Simulation summary

[PBEsol on rescaled r2SCAN geometries] WC (space group P-6m2), free-standing 1.28 nm thick (0001) film, 9 atomic layers, both faces W-terminated, with 6.8 Cl atoms/nm² adsorbed in an ordered layer on the top face, 300 K, current along [11-20] (remark: not checked against measurements; the adsorbed atoms are so close that they probably repel and overlap): ballistic-limit G/W = 6.04 G₀/nm, ballistic conductance per unit cross-sectional area = 0.368 ×10¹⁵ S/m², per-area ballistic conductance ratio (G/A)/(G/A)_bulk = 1.21, conductivity relative to bulk at the same constant relaxation time = 0.993, ballistic conductance normalized to the clean-film value in the same crystallographic direction = 0.864
[r²SCAN] monoclinic hafnium oxide (space group P21/c), scandium–nitrogen complex (Sc_Hf–N_O), most stable geometry for each charge state (remark: the spin is unsure; not checked against measurements): transition level ε(+2/+1) measured from the VBM = 0.73 eV, linear pressure coefficient of ε(+2/+1) − E_VBM = 4 meV/GPa, d[EC − ε(+2/+1)]/dP = 2 meV/GPa
[PBEsol] Nb (space group Im-3m), Li on Nb's site (remark: this method makes the host too soft in shear; a doubtful electronic state; this method missed its lab check): rate of change of formation energy with (110) in-plane biaxial tensile strain = 16 meV/%, dE_f/dε (uniaxial stress ∥ [100], tensile ε > 0) = 10 meV/%
[HSE06 on r2SCAN+rVV10 geometries] h-BN-like Zn0.67Mg0.33O with 4.17% In and 2.08% compensating vacancies on the cation sublattice, constrained to be planar, fully relaxed Zn29Mg16In2O48 supercell, one special quasi-random structure (remark: this method missed its lab check): calculated band gap Eg (counting any defect levels) = 3.0 eV
[PBEsol ΔSCF on r2SCAN+rVV10 geometries] bare Cu(100), surface Cu atom (bonded to 8 Cu, and to Cl of the adsorbate; 0.1 Å above the adsorbate-free surface's top heavy atom; one of 6 alike) beside reacted Si2Cl6 (split into Cl5Si2 (on Cu) and Cl (on Cu)), coverage 0.99 per nm² (remark: its lab check passed, but had no case like this; other products may be lower): Cu 2p3/2 core-level binding energy relative to EF (calibrated against one experimental peak) = 932.48 eV, Cu 2p3/2 core-level shift with respect to the substrate line = -0.33 eV
[RPBE] W at the coherent interface of Ir(111) with Ru(0001), one solute atom per 0.77 nm², matched at 1:1 surface cells, rotated by 0°, Ru strained by 0.5% and 0.5% (remark: the same calculation in r2SCAN missed its lab check; an idealized interface, with no sites tried inside the Ru; the conductor would break within itself first): free-surface minus interface segregation energy per solute atom (Rice-Wang, negative = embrittling), with the solute on the Ir fracture surface = -0.47 eV
[LC-ωPBE-D3(BJ)/SMD//B3LYP-D4] the aqueous cleavage of the In-O bond of In(OH)2(H2O)-OZn(OH)(H2O)2 (a cluster model of an oxide of In, Ga, Zn or Sn, such as IGZO or ITO) by H3PO4, 3 further explicit waters, etchant at 1 mol/L, a path on which the metal first binds the new group (remark: this method missed its lab check; the metal has fewer neighbors than in many solids, so may react far more easily than its film; the metal may hold too few waters; ωB97M-V's barriers on metals are below measured ones; forms with a further bridge, which can be much lower, were left out): maximum Gibbs energy rise from the reactants or any on- or off-path minimum to a later transition state at 25 °C = 31.6 kJ/mol, log10 of the Eyring rate constant per bond (s⁻¹) at 25 °C and 1 M etchant = 7.3
[G0W0@ωB97X-D3(BJ)//ωB97X-D3(BJ)] gaseous WSF4, name: tetrafluorosulfidotungsten (remark: not checked against measurements): ionisation energy of occupied level 13, counted from the highest, degenerate levels grouped = 37.4 eV